compound & system & theory & shortest Sb-Ru distance from the solute [Å] & Bader charge of the Sb solute [e] & Voronoi volume of the Sb solute [Å³] \\
\hline
antimony at the Σ7 (21$\bar{3}$0)[0001] symmetric tilt grain boundary in hcp ruthenium & lowest-energy site, one solute atom per 0.61 nm² & r²SCAN & 2.69 & 0.37 & 17.5 \\